Computed values

When Sn5GeSiC in Pm, no. 6 is calculated with r2SCAN (remark: doubtful: it includes the strain energy of another functional's geometry), the enthalpy of formation is 0.41 eV atom⁻¹. We ran HSE06 on Mg6LaTi in P4/mmm, no. 123 (remark: not the ground state; doubtful: it includes the strain energy of another functional's geometry) and found that its enthalpy of formation is 0.02 eV atom⁻¹. When Ca3La3As2PS3 in Cm, no. 8 is calculated with r2SCAN, the enthalpy of formation is -2.07 eV atom⁻¹. When Cs2MgC2O6 in R-3m, no. 166 is calculated with WC (remark: doubtful: it includes the strain energy of another functional's geometry), the enthalpy of formation is -1.91 eV atom⁻¹. When Ti3RuCN3 in R3m, no. 160 is calculated with PET-MAD-S 1.6 (machine-learned potential), the enthalpy of formation is -1.29 eV atom⁻¹. We ran HSE06 on Hf3TiN4 in P4/mmm, no. 123 and found that its enthalpy of formation is -1.75 eV atom⁻¹. When Co4FeNi3 in Im-3m, no. 229 is calculated with HSE06, the enthalpy of formation is -0.11 eV atom⁻¹. We ran r2SCAN on Cd2InPN4 in Pmn21, no. 31 and found that its enthalpy of formation is -0.21 eV atom⁻¹. When CdAl4As4Te in R3m is calculated with HSE06 (remark: doubtful: it includes the strain energy of another functional's geometry), the enthalpy of formation is -0.56 eV atom⁻¹. When SrCuAsF in P4/nmm is calculated with MS-PBEl, the enthalpy of formation is -1.75 eV atom⁻¹. When CoNiCuAl3 in P3m1, no. 156 is calculated with HSE06 (remark: doubtful: it includes the strain energy of another functional's geometry), the enthalpy of formation is -0.42 eV atom⁻¹. We ran LDA on Mg2SiO4 in Fddd, no. 70 (remark: doubtful: it includes the strain energy of another functional's geometry) and found that its enthalpy of formation is -3.12 eV atom⁻¹. Measurements on Mg2SiO4 (Pnma) find a formation enthalpy of -2174 kJ/mol (298 K). When chalcopyrite CuAlSe2 is calculated with rev-vdW-DF2 (remark: doubtful: it includes the strain energy of another functional's geometry), the enthalpy of formation is -0.63 eV atom⁻¹. We ran OFR2 on SrHN in I4mm, no. 107 and found that its enthalpy of formation is -0.77 eV atom⁻¹. When Pt7Pd in Fm-3m, no. 225 is calculated with PBEsol, the enthalpy of formation is -0.01 eV atom⁻¹. When TaZrMo2P4 in Pmm2, no. 25 is calculated with LDA, the enthalpy of formation is -0.96 eV atom⁻¹.